First-principles data

formula  symmetry  case  functional  result
Hf5NbN6  C2/m, #12  -1.5% (001) biaxial strain  PET-OMat-S (machine-learned potential)  strain energy E_s 6.975 meV per atom; mean in-plane stress (negative in compression) -6.571 GPa
MnPtPdNi5  Pmmm, #47  -  DFT (PBEsol)  volume 12 Å³/atom